We ran r2SCAN+rVV10 on ScPt(110) (Pm-3m) grown on ZrIr3(110) (Pm-3m) and found that its ideal work of separation is 4.32 J m⁻², its minimum interfacial distance is 2.52 Å and its work function difference (ScPt minus ZrIr3) is -1.00 eV.

When TbAs(100) (Fm-3m) grown on BN(0001) (P63/mmc) is calculated with r2SCAN+rVV10 (remark: this method failed a lab check: work of separation), the ideal work of separation is 0.36 J m⁻².

We ran r2SCAN+rVV10 on P-31m SrSb2O6(10-12) on Fm-3m MgS(100) and found that its ideal work of separation is 0.99 J m⁻², its minimum interfacial distance is 1.99 Å and its dipole-induced potential shift at the interface is 0.33 eV.

When P63/mmc MoS2(0001) on Fm-3m PbF2(111) is calculated with r2SCAN+rVV10, the ideal work of separation is 0.30 J m⁻², the minimum interfacial distance is 3.01 Å and the dipole-induced potential shift at the interface is -0.08 eV.